Computed values

Crystal; Space group; Case; Method; Result; measured
InAl2N3; Cm; +0.8% isotropic strain within the (100) plane; DFT (PBE); "longest Al–neighbour distance in the first coordination sphere 1.991 Å; lattice strain perpendicular to the (100) planes -0.607 %"; -
Cd2PbSe3; I-4m2; -; PBE+D3(BJ); average electron effective mass 0.25 m₀; -
HfTaV2Si4; Pmmm; -; r2SCAN meta-GGA; DOS near EF (about ±0.2 eV) 0.515 states/eV per atom; -
HgZn3S4; P-4m2; +2.4% isotropic strain within the (001) plane; Stillinger-Weber (force field); volume 21.4 Å^3/atom; -
CaH4CdO4; -; 2D form; rVV10; E_vac − E_VBM 4.77 eV; -
InLiO; P4/mmm; -0.75% biaxial strain in the (001) plane; DFT (PBEsol); minimum optical phonon frequency ω_min at the Γ point (imaginary modes negative) 88.17 cm⁻¹; -
Zr2TiSiO8; Cmmm; -2% uniaxial deformation along [100]; DFT (PBEsol); mh* (harmonic average over directions) 1.891 m₀; -
YH3O3; P63/m; on the lattice of GdH3O3; r2SCAN meta-GGA; calculated Eg (direct) 4.183 eV; -
Ge8SSe4Te3; Pm; -; r²SCAN+rVV10; "lattice constant a 9.226 Å; b lattice parameter 3.908 Å; c 11.16 Å; calculated density 5.412 g/cm3; mean nearest-neighbour (NN) spacing 2.562 Å; angle between the a and c axes of the conventional cell 91.02 °"; -
wurtzite ZnO; -; +2% axial strain along [1-100] at fixed cross-section; DFT-LDA; "mh* (harmonic average over directions) 0.425 m₀; strain energy per atom 3.075 meV atom⁻¹; tension-positive uniaxial stress 4.354 GPa"; unstrained ZnO (P63mc): hole mass 0.59 m_e (overall value)
CdCl2; R-3m; +1.5% uniaxial deformation along [1-100]; PBE+D3(BJ); "strain energy per atom 0.611 meV atom⁻¹; tension-positive uniaxial stress 0.633 GPa"; -
AgMn2TlO4; P6_3/mmc; -; r2SCAN meta-GGA; maximum local spin moment 3.790 Bohr magnetons; -